Crystal & Symmetry & System & Method & Remark & Result \\
\hline
TaCuGa2 & P4/mmm & - & hybrid DFT (HSE06) & - & average DOS within approximately ±0.4 eV of the Fermi level 0.169 states/eV per atom \\
Zr4TiIn5 & P4/mmm & - & SOGGA & - & average DOS within approximately ±0.4 eV of the Fermi level 0.736 states/eV per atom \\
PdHf$_2$ & Fd$\bar{3}$m, cubic & Vac$_\text{Hf}$ (q = 0) (6-fold site), 24-atom cell & DFT (PBEsol) & - & average DOS within approximately ±0.4 eV of the Fermi level 1.186 states/eV per atom \\
CoZn$_5$Hf$_6$N$_2$ & Cm, monoclinic & close pair & r2SCAN+SOC & doubtful: the average over energy may be far from the value at the Fermi level itself, and can even change the other way & average DOS within approximately ±0.4 eV of the Fermi level 0.545 states/eV per atom \\
Ga$_2$PtRhTi$_2$ & P$\bar{6}$m2, hexagonal & Vac$_\text{Ti}$ (q = 0), 36-atom cell & OFR2 & - & average DOS within approximately ±0.4 eV of the Fermi level 0.657 states/eV per atom \\
Cu2GeSe3 & P31m & - & vdW-DF & - & average DOS within approximately ±0.4 eV of the Fermi level 0.475 states/eV per atom \\
GaFeLa$_2$C & P4/mmm, tetragonal & - & rMS-RPBEl & - & average DOS within approximately ±0.4 eV of the Fermi level 0.677 states/eV per atom; spin polarization near the Fermi level -2.14 %; maximum local spin moment 1.379 μ_B \\
Y2ZnAl & Amm2 & neutral Zn vacancy, 24-atom cell & r2SCAN+D3(BJ) & - & average DOS within approximately ±0.4 eV of the Fermi level 0.941 states/eV per atom \\
ScPtGa & P31m & Cd substituting for Ga, 1 in 9 & DFT (PBEsol) & - & average DOS within approximately ±0.4 eV of the Fermi level 0.581 states/eV per atom \\
MoTaS$_3$Se & P3m1, trigonal & Vac$_\text{S}$ (q = 0) (site 6 of 6), 36-atom cell & HSE06+D3(BJ) & - & average DOS within approximately ±0.4 eV of the Fermi level 0.207 states/eV per atom \\
Al$_8$Fe$_4$Sc & I4/mmm, tetragonal & Vac$_\text{Al}$ (q = 0) (14-fold site), 26-atom cell & DFT (PBEsol) & - & average DOS within approximately ±0.4 eV of the Fermi level 0.644 states/eV per atom; spin polarization near the Fermi level -24.57 %; net magnetic moment of the simulation cell (spin only) 9.951 μ_B; maximum local spin moment 1.452 μ_B \\
Sn$_3$Mg$_6$Sr$_2$ & P$\bar{6}$2m, hexagonal & - & DFT (PBEsol) & - & average DOS within approximately ±0.4 eV of the Fermi level 0.342 states/eV per atom; arithmetic mean of the Voigt and Reuss shear moduli 23.68 GPa; E$_{Hill}$ 58.55 GPa; C$_{11}$ 70.26 GPa; C$_{12}$ 26.49 GPa; C$_{13}$ 14.89 GPa \\